DFT results

At the GGA-PBEsol level, a neutral C vacancy (V(C)) in hexagonal HfTa3C2 in P6_3/mmc (48-atom simulation cell, with respect to the elemental phases) shows a formation energy of 1.70 eV.
At the r2SCAN+rVV10 level, neutral interstitial Ir (Ir(i)) in trigonal Mg3Y3IrPt2 in P31m (27-atom simulation cell, with respect to the elemental phases) shows a formation energy of 1.88 eV.
At the AM05 level, the neutral C interstitial (C(i)) in triclinic Ba8SrPt4 in P-1 (26-atom simulation cell, with respect to the elemental phases) (remark: doubtful: it includes the strain energy of another functional's geometry) shows a formation energy of 2.08 eV.
At the r2SCAN+SOC level, a neutral In vacancy (site 2 of 3) in In3Ga5P7As in Cm (32-atom cell, from the pure elements) (remark: doubtful: it includes the strain energy of another functional's geometry) shows a formation energy of 4.27 eV.
At the OFR2 level, the neutral F interstitial (F(i)) in monoclinic InGa3Se4Te2 in Cm (30-atom simulation cell, with respect to the elemental phases) (remark: doubtful: it includes the strain energy of another functional's geometry) shows a formation energy of -1.97 eV.
At the r²SCAN level, a neutral N vacancy (V(N)) (site 3 of 8) in trigonal Sc4InGa3N8 in P3m1 (48-atom simulation cell, with respect to the elemental phases) shows a formation energy of 4.89 eV.
According to TM, neutral Ge on the Ag site (Ge(Ag)) (site 2 of 2) in tetragonal Pd12Ag3Ge in P4/mmm (32-atom simulation cell, with respect to the elemental phases) (remark: doubtful: it includes the strain energy of another functional's geometry) has a formation energy of -1.77 eV.
At the r²SCAN level, a neutral Si vacancy (V(Si)) (site 2 of 2) in monoclinic Mg3Y2Si3N8 in Pm (32-atom simulation cell, with respect to the elemental phases) shows a formation energy of 10.89 eV.
According to rVV10, neutral interstitial Cl (Cl(i)) in trigonal La2H2Cl3I in P3m1 (32-atom simulation cell, with respect to the elemental phases) has a formation energy of 1.04 eV.
According to r²SCAN, neutral Al on the Ca site (Al(Ca)) (13-fold site) in monoclinic Ca3Ga4Al2 in C2/m (27-atom simulation cell, with respect to the elemental phases) has a formation energy of 2.10 eV.
At the MS1 level, a neutral As vacancy (site 2 of 7) in In7AlPAs7 in Pmm2 (32-atom cell, from the pure elements) (remark: doubtful: it includes the strain energy of another functional's geometry) shows a formation energy of 2.13 eV.
At the GGA-PBEsol level, a neutral As vacancy (V(As)) (site 2 of 2) in rhombohedral La8As4PSe3 in R-3m (32-atom simulation cell, with respect to the elemental phases) shows a formation energy of 3.96 eV.
At the MACE-MPA-0 (machine-learned potential) level, the neutral H interstitial (H(i)) in monoclinic K2RuBr6 in C2/m (36-atom simulation cell, with respect to the elemental phases) shows a formation energy of -0.03 eV.
At the GGA-PBEsol level, a neutral Hf vacancy (V(Hf)) (6-fold site) in orthorhombic Hf5IrGa2 in Fmmm (32-atom simulation cell, with respect to the elemental phases) shows a formation energy of 2.77 eV.
According to HSE, neutral Cu on the Ga site (Cu(Ga)) in hexagonal LaCu2Ga3 in P6/mmm (36-atom simulation cell, with respect to the elemental phases) (remark: doubtful: it includes the strain energy of another functional's geometry) has a formation energy of 0.18 eV.
According to PET-OMat-S (machine-learned potential), a neutral S vacancy (V(S)) (site 1 of 2) in tetragonal CsRbNa2S2 in P4mm (48-atom simulation cell, with respect to the elemental phases) has a formation energy of 3.87 eV.